Calculated properties

Task: estimate the r²SCAN result for the (010) surface of Ba3Al2Si2 (space group Immm) (12.5 Å film) (remark: doubtful: it includes the strain energy of another functional's geometry).
Answer: surface energy 0.8 J/m2